Calculated properties

RPBE gives Al grain-boundary diffusion in the (10-13)[1-210] symmetric tilt GB of HCP Ru (remark: the same calculation in r2SCAN missed its lab check) a ΔE for moving the solute from its most stable bulk Ru site to the segregation site (negative = downhill) of -0.49 eV.
r2SCAN on r2SCAN+rVV10 geometries gives a C atom (in C5HCuF6O2; bonded to H and 2 C) of the adsorbed product of the step O-H* + Cu(hfac)2 → O-Cu(hfac)* + Hhfac on α-cristobalite SiO2(101) slab with single (Q3) silanols at a coverage of 4.9 nm⁻² (adsorbed at a surface density of 0.61 × 10¹⁴ per cm²) (remark: the product may have lower forms) a Q_Bader of C (ground state) of 0.15 e, a Bader charge of C with the core hole (hole charge included) of -1.25 e and a ΔN_Bader of the adsorbate (core-hole state minus ground state, overestimates charge transfer) of 0.23.
r2SCAN-D4/SMD//B3LYP-D4 predicts that H3O⁺-mediated Al–N bond hydrolysis in AlF2(H2O)–NHAl(OH)2(H2O) (AlN cluster model) in aqueous solution (reactants plus 3 explicit H2O, etchant conc. 1 M, hydrolysis route) (remark: this method missed its lab check; the metal has fewer neighbors than in many solids, so may react far more easily than its film; the metal may hold too few waters; ωB97M-V's barriers on metals are below measured ones; forms with a further bridge, which can be much lower, were left out) has a free energy of activation ΔG_act (25 °C, max. rise from reactants or any prior minimum) of 64.7 kJ mol⁻¹ and a log10 of the reaction rate per bond in 1/s from the Eyring equation at 25 °C with 1 M etchant of 1.5.
r2SCAN+rVV10 predicts that Mn6 cluster adsorbed on clean GaAs(110) (lowest total energy among the structures sampled, no cluster-surface reaction) (remark: this method missed its lab check; a larger cell may hold a lower, longer shape; rests on an intact structure that is metastable against reacting with the surface; its magnetic state differs between methods; the flat form isn't level) has a binding energy per atom relative to isolated adatoms (positive = bound) of 0.24 eV, an energy required to detach a single atom from the cluster onto the bare surface as an isolated adatom of 0.34 eV, an Eb/n relative to isolated gas-phase atoms (positive = bound) of 2.57 eV and an energy required to break up into separate 3- and 3-atom clusters on the surface of 0.38 eV.
r²SCAN gives an O atom (bonded to 4 In; 3.10 Å from the defect) at an O vacancy holding one H (charge +1; as H on metal; the missing O was bonded to 4 In; nearest metals In at 2.0 Å, In at 2.2 Å, In at 2.3 Å, In at 2.6 Å and In at 3.6 Å) in amorphous InGaO_x (In/Ga = 2/1) (remark: not checked against measurements; a learned potential made the glass; without the cell's charged background, about 0.2 eV higher per unit of positive charge; with the core hole its sign may differ) an initial-state O 1s core-level binding energy shift relative to the O average in the defect-free film of 0.59 eV and an initial-state O 1s core-level binding energy shift relative to the same atom in the defect-free structure of 0.09 eV.
HSE gives interstitial W in rhombohedral BaTiO3 (R3m) (remark: a lower state may be missing; spin-orbit coupling matters here, and is left out; less sure for a partly filled d or f shell; an unsure finite-size correction; the host's gap is unsure; the guest may have taken a host atom's site; this method missed its lab check) a transition level ε(5+/6+) measured from the VBM of 2.22 eV and a transition level ε(5+/6+) measured down from the CBM of 1.94 eV.
PBEsol on r2SCAN geometries predicts that aluminum diffusion by exchange with a vacancy in gold (Fm-3m) (occupying the Au lattice site, associated with a missing Au atom) (remark: not checked against measurements) has an Em (3D) of 0.48 eV, a highest saddle-point energy for solute jumps, relative to the most stable solute–vacancy pair of 0.49 eV and a solute–vacancy binding energy (positive = attractive) of 0.03 eV.
HSE gives a sulfur substitutional on oxygen complexed with a zirconium substitutional on hafnium in m-hafnium dioxide (charge -1, spin 1/2, on the O site with 3 Hf at a mean 2.08 Å, about C1 symmetry, nucleus: S with 3 Hf at 2.37 to 3.06 Å, 1 Zr at 2.40 Å and 2 O at 2.68 to 2.70 Å, part of the defect, 2.4 Å from the atom with the most spin) (remark: the isotropic part lacks core polarization) a ³³S principal hyperfine coupling constant of smallest magnitude of -4.66 MHz, a ³³S HFC tensor principal component (intermediate in magnitude) of -5.32 MHz and a ³³S principal hyperfine coupling constant of largest magnitude of -5.96 MHz.
PBEsol ΔSCF on r2SCAN+rVV10 geometries predicts that an F atom (bonded to C; one of 2 alike) of intact adsorbed CF2 on O/TiN(111) (1 ML in bulk-continuation N sites, 1/3 of the O present as OH) (adsorbed at a surface density of 1.08 × 10¹⁴ per cm²) (remark: not checked against measurements; an idealized termination; at best metastable, as a reacted form is lower) has a F 1s binding energy shift relative to F bonded to C in gas-phase CF2 (work function of the adsorbate-free surface added) of -5.14 eV.
r2SCAN+rVV10//rev-vdW-DF2 gives the reaction N2O* → NO* + N* on Ir(111) precovered with 3.1 acac per nm² (1.61 nm² cell, acac: acetylacetonate) (remark: the same calculation in rev-vdW-DF2 missed its lab check on clean surfaces' barriers; an adsorbed state may be short-lived; the layer has a lower arrangement that the search missed; the barrier may be far too high, as the path may not begin at the reactant's lowest pose; the search may have missed a lower arrangement of the layer) an activation energy from the adsorbed reactant of 1.01 eV.
ωB97M-V/SMD//B3LYP-D4 predicts that the second intermediate in the aqueous cleavage of the B-O bond of B(OH)F-OSi(OH)3 (a cluster model of borosilicate glass) by water (helped by NH3) (3 further explicit waters, etchant at 1 mol/L, associative path; at this point: adduct) has a WBI(B–O_leaving) of 0.78, an intrinsic atomic orbital (IAO) charge on the B center of 0.94 e and an IAO partial charge of the leaving oxygen atom of -0.91 e.
HSE gives a lanthanum substitutional on zirconium complexed with a nitrogen substitutional on oxygen in zirconium orthosilicate (I41/amd) (charge 0, spin 1, about Cs symmetry, nucleus: Zr with 7 O at 2.05 to 2.30 Å and 1 N at 2.29 Å, 2.29 Å from the atom with the most spin) (remark: the ground state is unsure; the isotropic part lacks core polarization) a ⁹¹Zr dipolar hyperfine term T (A∥ = a_iso + 2T) of 0.58 MHz.
r²SCAN predicts that an O-vacancy defect close to the Al2O3 (amorphous)/ZnO(11-20) heterointerface (2.3 Å from interface 2 on the amorphous Al2O3 side, site bound to 3 Al, Fermi energy at the ZnO valence band edge, chemical potential from molecular O2) (remark: one site in one model; not converged with the cell's size; not checked against measurements) has a defect formation energy E_f for q = +1 of 4.14 eV and a defect formation energy E_f for q = 0 of 5.98 eV.
HSE predicts that an arsenic substitutional on nitrogen complexed with an arsenic substitutional on nitrogen in hexagonal gallium(III) nitride (charge +1, spin 1/2, about Cs symmetry, nucleus: N with 4 Ga at 1.92 to 1.96 Å, 3.32 Å from the atom with the most spin, mean of 2 alike) has a ¹⁴N principal hyperfine coupling constant (smallest in magnitude) of 7.58 MHz, an intermediate-magnitude principal value of the ¹⁴N hyperfine tensor of 7.61 MHz, a largest-magnitude principal value of the ¹⁴N hyperfine tensor of 16.4 MHz and a core polarisation term of the ¹⁴N isotropic HFCC of -2.90 MHz.
collision-limit rate theory on ωB97M-V//ωB97X-D3(BJ) gives the gas-phase formation of HfH4 and AlH2Cl from HfH3Cl and AlH3 via ligand exchange (remark: not checked against measurements; no saddle was found, and the real rate may be far lower; the pair may be trapped as a complex) a decadic logarithm of an upper limit on the probability that a collision results in reaction at 100 °C in the high-pressure limit of -8.5, a decadic logarithm of an upper limit on the probability that a collision results in reaction at 200 °C in the high-pressure limit of -6.8, a decadic logarithm of an upper limit on the probability that a collision results in reaction at 300 °C in the high-pressure limit of -5.6 and a decadic logarithm of an upper limit on the probability that a collision results in reaction at 400 °C in the high-pressure limit of -4.8.
HSE06 (partly with r2SCAN force constants) + T-matrix gives a vacancy on O's site in ZnInGaO4 (R3m) (ordered model, (3 Ga + 1 Zn)-coordinated O site, neutral) (remark: not checked against measurements; the real, disordered material conducts heat much less well; a lower structure may have been missed; this charge state may not be the stable one) a lowest phonon scattering resonance frequency (sharp or broad) from phase-shift analysis of 3.5 THz.